Calculated properties

indium gallium oxide (amorphous, 2 In per 1 Ga), In atom (bonded to 5 O; to 6 O without the defect; 2.78 Å from the defect) at interstitial H (charge +1; as a hydroxyl; nearest metals In at 2.5 Å, In at 2.6 Å, In at 2.8 Å, Ga at 2.9 Å and In at 3.0 Å) by r²SCAN (remark: not checked against measurements; a learned potential made the glass; includes a lasting rearrangement of the glass; without the cell's charged background, about 0.2 eV higher per unit of positive charge; with the core hole its sign may differ) => initial-state In 1s binding-energy shift (relative to its element's mean in the defect-free film) 0.09 eV, initial-state In 1s binding-energy shift (relative to the same atom without the defect) 0.09 eV